compound & symmetry & functional & mean atomic volume [Å3/atom] \\
\hline
tetragonal intermetallic CoCu$_{3}$Pt$_{4}$ & P4/mmm & GGA-PBEsol & 13.2 \\